When Li_i× in Br6GeSbTl [P312, trigonal] (27-site supercell) is calculated with DFT (PBEsol) (remark: doubtful: the moment doesn't fit the electron count, so bands are partly filled on this k-mesh), the theoretical maximum gap around the Fermi energy is 1.479 eV and the theoretical electronic gap between occupied and empty levels is 0.000 eV.
We ran DFT (PBEsol) on a (100)-oriented AsIrTe surface [Pmn21, orthorhombic] (17.7 Å thick layer) and found that its vacuum work function is 4.87 eV.